Computed values

DFT (LDA) gives the intermediate state of parallel-stacked bilayer InSe midway between the AbbA BccB and AbbA CaaC configurations (ε_biaxial = -4%, registry given bottom first, anions in caps) (remark: not checked against measurements) an energy relative to AbbA BccB stacking of 15.45 meV per unit cell and an interlayer spacing between the facing atomic planes of 3.086 Å.

r2SCAN+rVV10 gives a bilayer of GaSe-type In2SSe (S-In-In-Se from the bottom) on InSe midway between AbbA BccB and AbbA CaaC stacking (registry given bottom first, anions in caps, strained to a shared lattice constant a) (remark: not checked against measurements) an energy relative to AbbA BccB stacking of 20.34 meV per unit cell, an interlayer spacing between the facing atomic planes of 3.199 Å and an electrostatic potential step (vacuum above minus below) of 143.1 mV.